Computed values

When a tetragonal TiAl<sub>3</sub>(101)/trigonal CaSb<sub>2</sub>O<sub>6</sub>(10-11) stack, coincidence cell 3 is calculated with r²SCAN+rVV10 (remark: this method failed a lab check: work of separation), the work of separation is 2.75 J/m^2.
We ran r²SCAN+rVV10 on a Td-WTe<sub>2</sub>(001)/cubic PbTiO<sub>3</sub>(110) stack and found that its shortest nearest-neighbor distance across the interface is 2.94 Å and its interface dipole is -0.155 eV.
We ran r²SCAN+rVV10 on a cubic ScS(100)/SiC(110) [F-43m] stack (remark: this method failed a lab check: work of separation) and found that its work of separation is 1.84 J/m^2.
We ran r²SCAN+rVV10 with HSE06 band edges on 1L-WSe<sub>2</sub>/1L-GeI<sub>2</sub> and found that its conduction band step from GeI<sub>2</sub> to WSe<sub>2</sub> is 0.0749 eV.
We ran r²SCAN+rVV10 on a cubic KTaO<sub>3</sub>(100)/orthorhombic InGaN<sub>2</sub>(100) [wurtzite (11-20)] stack and found that its work of separation is 0.808 J/m^2, its shortest nearest-neighbor distance across the interface is 2.22 Å and its interface dipole is -2.51 eV.
When a cubic TiN(100)/cubic TiC(100) stack is calculated with r²SCAN+rVV10, the work of separation is 4.15 J/m^2, the shortest nearest-neighbor distance across the interface is 2.09 Å and the contact potential across the interface is -1.60 eV.
We ran r²SCAN+rVV10 with HSE06 band edges on the tetragonal TlInTe<sub>2</sub>(110)/hexagonal MoTe<sub>2</sub>(0001) heterojunction and found that its valence band step from MoTe<sub>2</sub> to TlInTe<sub>2</sub> is 0.541 eV and its conduction band step from MoTe<sub>2</sub> to TlInTe<sub>2</sub> is 0.246 eV.
We ran r²SCAN+rVV10 with HSE06 band edges on the cubic LaN(100)/hexagonal WS<sub>2</sub>(0001) heterojunction and found that its valence band step from WS<sub>2</sub> to LaN is 0.667 eV and its conduction band step from WS<sub>2</sub> to LaN is -0.195 eV.